First-principles data

compound & symmetry & case & functional & remark & result \\
\hline
Ta$_3$N$_5$ & No. 63 & Hf dopant on a Ta site, Wyckoff position 4c, 6-fold coordinated by N, mean distance 2.08 Å, elemental reservoirs & r²SCAN with HSE06 band edges & not checked against measurements & formation energy with the Fermi level at midgap -0.62 eV; thermodynamically stable charge state at E$_F$ = E$_{VBM}$ + E$_g$/2 -1 e \\
elementary step Ti(CH$_3$)Cl* + * → TiCl* + CH$_3$* on Al-terminated Al$_3$Ti(110) & - & - & rev-vdW-DF2 & - & Ti-C separation at the saddle point for the dissociating bond 3.72 Å; magnitude of the TS imaginary frequency with the slab atoms held fixed 22 cm^-1; q$_{Bader}$(ads) at the TS -0.37 e; zero-point energy contribution to the forward activation barrier 0.00 eV \\
Ce-doped polar orthorhombic ZrO$_2$ (Pca2₁) with Ce on 6.25% of cation sites & - & Zr$_{30}$Ce$_2$O$_{64}$ SQS supercell, one configuration, matched to the polar phase's (001) plane at -3% biaxial strain, own lowest-energy orientation & r2SCAN meta-GGA & not checked against measurements & energy above the polar Pca2_1 film -59.6 meV per formula unit \\
amorphous InGaZnO$_4$ with a low mass density of 5.24 g cm⁻³ & - & O atom (bonded to 2 In and 2 Ga; 3.19 Å from the defect) at an O vacancy (charge +2; the missing O was bonded to 2 In and 2 Zn; nearest metals Zn at 2.3 Å, Zn at 3.1 Å, In at 3.1 Å and In at 3.2 Å) & r2SCAN meta-GGA & such values missed their lab check; a learned potential made the glass & NQCC C_Q for ¹⁷O 2.63 MHz; asymmetry parameter of the nuclear quadrupole interaction 0.79 \\
RhYGe & No. 62 & relaxed using the r2SCAN functional, b the shortest axis and c the longest & HSE06 + Boltzmann transport with a constant mean free path & not checked against measurements & transverse orbital magnetoresistance Δρ/ρ at Bλ = 100 T nm (averaged over three axes) 0.60 %; transverse orbital magnetoresistance Δρ/ρ at Bλ = 1000 T nm (averaged over three axes) 24 %; longitudinal orbital MR (three-axis average, field × mean free path = 100 T nm) 0.30 %; longitudinal orbital MR (three-axis average, field × mean free path = 1000 T nm) 11 % \\
perovskite SrTiO$_3$ with 1 Sc and 1 Ta both substituting for Ti per 8 formula units & - & lowest-energy configuration found, zero stress, space group P1, pseudocubic axes with a ≤ b ≤ c & r²SCAN+rVV10 & not checked against measurements; functionals give different space groups & lattice parameter a 3.930 Å; lattice parameter b 3.930 Å; cell parameter along the c axis 3.934 Å; volume per formula unit 60.76 Å3; average bond angle at anions shared by neighboring octahedra 168.8 °; largest departure of a unit-cell angle from 90° 0.2 ° \\
bare (100) face of TiN & - & tricarbonyl(1,3-cyclohexadiene)ruthenium adsorbed on a full inhibitor layer of pyridine (bound by pyridine → C5H4N* + ½ H2; 4.5 per nm²), less one molecule per cell,, supercell area of 1.78 nm² & rev-vdW-DF2//r²SCAN+rVV10 & not checked against measurements & molecular E$_{ads}$, negative for exothermic adsorption -0.33 eV \\
clean NiSi(010) (Pnma setting, b the shortest axis) & - & surface Ni atom (bonded to 4 Si, and to N of the adsorbate; 0.1 Å above the adsorbate-free surface's top heavy atom) beside intact adsorbed benzotriazole, coverage 0.89 × 10¹⁴ cm⁻² & r²SCAN ΔSCF on r²SCAN+rVV10 geometries & its lab check passed, but had no case like this; the thin slab distorts; the surface is metastable, as it has a lower form; its calibration, in a metal, may not carry over & Ni 2p3/2 core-level binding energy relative to E$_F$ (calibrated against one experimental peak) 852.91 eV \\